Calculated properties

| Compound | Space group | Case | Method | Remark | Result |
|---|---|---|---|---|---|
| PbAgLi$_{2}$ | F-43m | r2SCAN structure | r²SCAN+SOC + Boltzmann transport with a constant mean free path | the same calculation in r2SCAN missed its lab check | apparent carrier density from the size of the mean Hall coefficient at 295 K 2.06 ×10²² cm⁻³; Hall mobility at 295 K per nm of mean free path 2.10 cm²/(V s) |
| elemental rhodium | Fm-3m | self-supporting film (orientation (110), thickness 1.21 nm), 9 atomic layers, with 9.8 O atoms/nm² adsorbed in an ordered layer on the top face, 300 K, current along [001] | PBEsol on rescaled r²SCAN geometries | not checked against measurements; functionals differ widely on its moments | ballistic conductance per width (Fermi level shifted by -0.2 eV) 17.8 G₀/nm; ballistic conductance per width (Fermi level shifted by -0.1 eV) 17.7 G₀/nm; ballistic conductance per width (Fermi level shifted by +0.1 eV) 19.7 G₀/nm; ballistic conductance per width (Fermi level shifted by +0.2 eV) 21.1 G₀/nm |
| Al$_{3}$Pt$_{2}$ | P-3m1 | - | RPBE + defect scattering theory | not checked against measurements | residual resistivity per at.% of excess Al (dilute limit, with interstitial Al as the compensating defect) 11.8 μΩ cm; residual resistivity per at.% of excess Al (dilute limit, with Al on Pt's site as the compensating defect) 8.84 μΩ cm |
| a regular O atom near the interface of amorphous Al2O3 on amorphous InGaZn4O7 | - | 3.7 Å into the amorphous InGaZn4O7 from interface 1, total charge +1, reaction: O-H → H on another O, sought towards the channel's middle | HISS | one path at one site in one model; not checked against measurements | reverse barrier 0.22 eV |
| extra H atom at an interstitial site near the amorphous HfO$_{2}$/amorphous In$_{3}$GaZn$_{2}$O$_{8}$ interface | - | 7.0 Å into the amorphous In3GaZn2O8 from interface 2, bonded to 1 O at charge +1, bonded to 2 In at charge -1 | r2SCAN | one site in one model; one charge is only metastable; its depth differs with its charge; the same calculation in HSE06 missed its lab check | transition level above valence band of amorphous In3GaZn2O8 (+1/-1) 2.22 eV |
| low-density a-InGaZnO$_{4}$ model with ρ = 5.53 g·cm⁻³ | - | O atom (bonded to 1 In, 1 Ga and 1 Zn; 3.54 Å from the defect) at interstitial H (charge +1; as a hydroxyl; nearest metals Zn at 2.5 Å, Ga at 2.5 Å, Zn at 2.5 Å, Ga at 2.7 Å and Zn at 3.0 Å) | r2SCAN | such values missed their lab check; a learned potential made the glass | quadrupole coupling C_Q of ¹⁷O 5.48 MHz; field-gradient asymmetry η 0.27 |
| surface decomposition of SiH$_{2}$F$_{2}$* to SiH$_{2}$F* + F* on the Si termination of NiSi$_{2}$(111) | - | - | optB88-vdW//rev-vdW-DF2 | the same calculation in rev-vdW-DF2 missed its lab check | activation barrier from the adsorbed reactant 0.96 eV; energy of the transition state relative to the gas-phase reactant 0.68 eV |
| H-covered diamond(001)-2×1 | - | reaction H* + H* → H2(g) (recombinative desorption) at the two atoms of one dimer (C-H and C-H), 1.01 nm² cell | transition-state theory on HSE06-D3(BJ)//r²SCAN+rVV10 | r2SCAN+rVV10 missed its lab check on barriers; a spin crossing wasn't calculated; its electronic state is in doubt; the saddle may be that of another motion | log10 of the rate constant of crossing the barrier in s⁻¹ (700 °C) -7.6; log10 of the rate constant of crossing the barrier in s⁻¹ (900 °C) -3.7; log10 of the rate constant of crossing the barrier in s⁻¹ (1100 °C) -0.9 |
| hydrogenated amorphous silicon, with 10% H (modelled as H12Si108) | - | one CO molecule, at one cell's bottleneck, in a ring of 11 Si atoms, centred 1.27 Å from the nearest atom of the undisturbed glass, closest contact C to H 2.22 Å | rev-vdW-DF2 on r²SCAN+rVV10 geometries | not checked against measurements; a learned potential made the glass; for the intact gas, which may also react with the glass; the gas is partly an ion, which semilocal DFT favours | barrier to permeation (highest point of the easiest path through the glass, relative to the free gas) 2.06 eV; barrier to diffusion (highest point of the easiest path through the glass, relative to the lowest site) 1.92 eV |
| cleavage of the Rh(OH)–OH bond in gas-phase Rh(OH)$_{2}$ | - | - | B2GP-PLYP-D3(BJ)//ωB97X-D3(BJ) | not checked against measurements | bond dissociation energy at 0 K 3.30 eV |
| Ag in place of one Si atom 4.5 Å below the Si-terminated CoSi2(111) surface | - | - | rev-vdW-DF2 | - | height of Ag above the clean surface's top atoms -4.50 Å; displacement of Ag from the lattice site 0.04 Å; distance from Ag to the nearest Co 2.43 Å; distance from Ag to the nearest Si 2.72 Å; Bader charge of Ag -0.16 e; largest displacement of a host atom 0.15 Å |
| a-Al$_{2}$O$_{3}$ with a surface OH coverage of 7.2 per nm² | - | reaction C8H17S* + H* → OctSH at a full inhibitor layer of 1-octanethiol (bound by OctSH + OH* → C8H17S* + H2O; 4.5 per nm²), 1.11 nm² cell | r²SCAN+rVV10 | one patch of a glass that a learned potential made; the saddle may be that of another motion; the slab has a lower form | Bader charge of the reacting O atom at the transition state -1.68 e; Bader charge of the reacting Al atom at the transition state 2.53 e; Bader charge of the reacting H atom at the transition state 0.04 e; Bader charge of the reacting S atom at the transition state -0.21 e |
| c-elemental silicon | - | substitutional Nb, net spin 0 μB at charge +1 and 1 μB at charge 0 | HSE06 | one vibration describes it poorly; such barriers missed their lab check, and real ones can be far lower | classical capture barrier from the configuration-coordinate curves (hole capture at charge 0) 1.95 eV; Marcus capture barrier (hole capture at charge 0) 0.00 eV |
| aqueous species Ga(C$_{2}$H$_{7}$O$_{7}$P$_{2}$)(H$_{2}$O)$_{4}$²⁺ | - | octahedral, singlet, ligand bound by 2 phosphoryl O, protonated at alcohol O and phosphoryl O ×3; ligand, in any protonation state: 1-hydroxyethane-1,1-diphosphonate | ωB97M-V/SMD//B3LYP-D4 with no outer waters | - | HOMO energy -10.657 eV; LUMO energy (may be a diffuse state) 0.242 eV; continuum solvation energy -954.9 kJ/mol; dipole moment (about the center of mass) 23.03 D |
| (101) face of alpha-cristobalite SiO$_{2}$ carrying 4.9 hydroxyls per square nanometre as single silanols | - | C atom (in a molecule with no bond to the surface; bonded to H and 2 C; one of 3 alike) of intact adsorbed pyridine, coverage 0.61 per nm² | PBEsol ΔSCF on r²SCAN+rVV10 geometries | its lab check passed, but had no case like this | core-level C 1s binding energy (from the vacuum level of the adsorbate-free surface, calibrated to one measured line) 290.85 eV |
| 4H-carborundum | - | vacancy–H complex (v$_{\mathrm{Si}}$–H$_{\mathrm{i}}$), 4H polytype, charge -3, Cs symmetry, local vibrational mode: the 2nd highest of 3 found about its light atoms, a bend or wag of H across its bond to C | PBEsol at r²SCAN's lattice | further local modes may be missing | harmonic wavenumber 983 cm-1 |
| Al$_{2}$O$_{3}$/cation-terminated In$_{0.5}$Ga$_{0.5}$As(001) | - | O atom (bonded to 4 Al at 1.80 to 2.08 Å; 4.2 Å from the defect's centre; 4.2 Å into the amorphous Al2O3 from the interface) at an O vacancy (charge +2; 3.3 Å into the amorphous Al2O3 from the interface) in a stack | PBEsol ΔSCF on HSE06 geometries | atoms' shifts narrowly missed their lab check; one small model of the interface; the alloy is an ordered stand-in | core-level O 1s binding-energy shift (relative to the mean line inside the amorphous Al2O3 without the defect) 1.41 eV; initial-state part of the O 1s shift (relative to the mean line inside the amorphous Al2O3 without the defect) 1.54 eV; final-state (screening) part of the O 1s shift (relative to the mean line inside the amorphous Al2O3 without the defect) -0.13 eV |
| H/GaN(0001), with the reaction site excluded from the H coverage | - | reaction NH3(g) + CH3* → NH2* + CH4(g) (exchange with a surface group; the molecule's H atom bonds to the surface group's C atom, and the rest of the molecule stays on the surface) at a surface B atom next to Ga, H on three top atoms in four, a neighbouring Ga bears H, 1.05 nm² cell | r²SCAN+rVV10 | - | Bader charge of the reacting B atom at the transition state 2.13 e; Bader charge of the reacting C atom at the transition state -0.42 e; Bader charge of the reacting N atom at the transition state -1.25 e; Bader charge of the reacting H atom at the transition state 0.37 e |
| Al(CH$_{3}$CH(CH$_{2}$)CH$_{3}$)3Cl* → Al(CH$_{3}$CH(CH$_{2}$)CH$_{3}$)2Cl* + CH$_{3}$CH(CH$_{2}$)CH$_{3}$* on the Al-terminated Al$_{3}$Ta(110) surface | - | - | harmonic transition-state theory on rev-vdW-DF2 | this method missed its lab check on barriers; a pose with a barely broken bond is lower; an earlier saddle may be higher; only an estimate, as no saddle converged; further bonds break past the saddle | log10 of the backward rate constant in s⁻¹ (300 °C, per site at unit coverages) 4.2 |
| Ni3Al | Pm-3m | B trapped at a vacancy of Al, B next to 8 Ni, including the vacancy's formation, B taken from B2H6 with release of H2, removed Al referred to the pure element | PBEsol on rescaled r²SCAN geometries | not checked against measurements; run without spin, though r2SCAN would give the crystal moments | solution energy (without zero-point energy) 2.45 eV; solution energy (with zero-point energy from r2SCAN) 2.07 eV |
| gas-phase reaction Si(NHiPr)(OMe)3 → SiH(OMe)3 + HN=CMe2 | - | - | ωB97M-V//PBE0-D3(BJ) | not checked against measurements | activation enthalpy at 298 K (one step) 299.1 kJ/mol; Gibbs energy of activation at 298 K and 1 bar (one step) 306 kJ/mol; Gibbs energy of activation at 500 K and 1 bar (one step) 308 kJ/mol; Gibbs energy of activation at 700 K and 1 bar (one step) 310 kJ/mol |
| gas-phase ion-pair formation e⁻ + BMe(PH3) → B(PH3)⁺ + CH3⁻ + e⁻ | - | - | CCSD(T)//ωB97X-D3(BJ) | not checked against measurements; a ground state's spin is unsure | thermochemical threshold energy at 0 K 10.17 eV |
| NiSi | Pnma | MnP-type structure, axes b < a < c, in tension along [110], other stresses relaxed | PBEsol | not well converged with the k-mesh, so an early peak may not be real | true tensile stress (at 1% tensile strain) 2.92 GPa; true tensile stress (at 2.5% tensile strain) 6.89 GPa; true tensile stress (at 5% tensile strain) 11.7 GPa; true tensile stress (at 7.5% tensile strain) 15.9 GPa; true tensile stress (at 10% tensile strain) 18.5 GPa; true tensile stress (at 11.9% tensile strain) 19.5 GPa |
| isolated neutral Be–Ti diatomic system | - | lowest electronic state found, head-on collision, by centre-of-mass energy | scalar-relativistic CCSD(T) | not checked against measurements | distance of closest approach (at 1 eV) 1.907 Å; distance of closest approach (at 3 eV) 1.560 Å; distance of closest approach (at 10 eV) 1.164 Å; distance of closest approach (at 30 eV) 0.919 Å; distance of closest approach (at 100 eV) 0.680 Å; distance of closest approach (at 300 eV) 0.4601 Å |
| SnAuCu | I4/mmm | r2SCAN structure | LAK + Boltzmann transport with a constant mean free path | the same calculation in r2SCAN missed its lab check | ordinary weak-field Hall coefficient at 295 K (negative if electron-like) (field along a) -0.784 ×10⁻¹⁰ m³/C; ordinary weak-field Hall coefficient at 295 K (negative if electron-like) (field along c) -0.331 ×10⁻¹⁰ m³/C; ordinary weak-field Hall coefficient at 295 K (negative if electron-like) (averaged over directions) -0.633 ×10⁻¹⁰ m³/C |
| antipolar Hf$_{0.5}$Zr$_{0.5}$O$_{2}$ (orthorhombic, Pbca, No. 61) with cation-site occupancies of 12.5% Al and 6.25% Ti and a compensating O-site vacancy fraction of 3.12% | - | stress-free, one quasi-random Hf13Zr13Al4Ti2O62 cell | r²SCAN+rVV10 | not checked against measurements | shortest edge of the pseudocubic cell 5.009 Å; middle edge of the pseudocubic cell 5.020 Å; longest edge of the pseudocubic cell 5.141 Å |
| nickel monoaluminide | Pm-3m | Hf diffusion via vacancies, on Al's site, paired with a vacancy of Al | RPBE on r²SCAN geometries | not checked against measurements; an upper bound; activation energies built on it missed their lab check | migration barrier (in all three dimensions) 1.87 eV; top of the highest hop in which the guest moves (above the lowest guest-vacancy pair) 1.23 eV |
| cyclo[CCHCHCHCH]* → cyclo[CCCHCHCH]* + H* on Al/Sc-terminated Al$_{3}$Sc(111) | - | - | r²SCAN+rVV10//rev-vdW-DF2 | the same calculation in rev-vdW-DF2 missed its lab check | activation barrier from the adsorbed reactant 1.32 eV |
| gas-phase reaction ScEt3 → ScHEt2 + C2H4 | - | - | r²SCAN-D4//PBE0-D3(BJ) | not checked against measurements; the saddle lies below the separated products | activation enthalpy at 298 K (one step) 74.8 kJ/mol |
| gas-phase dissociation BMe(NH2) → BMe + NH2 | - | - | B2GP-PLYP-D3(BJ)//ωB97X-D3(BJ) | not checked against measurements | bond dissociation energy at 0 K 4.64 eV |
| the gas-phase ion-pair formation e⁻ + RuOI2 → RuOI⁺ + I⁻ + e⁻ | - | - | B2GP-PLYP-D3(BJ)//ωB97X-D3(BJ) | not checked against measurements; a ground state's spin is unsure | thermochemical threshold energy at 0 K 8.70 eV |
| bond scission of adsorbed CH$_{3}$CH(CH$_{3}$)NC that gives CH$_{3}$CH(CH$_{2}$)NC* and H* on nickel (111) | - | - | RPBE//rev-vdW-DF2 | not checked against measurements | reaction energy (each species adsorbed separately) 0.83 eV |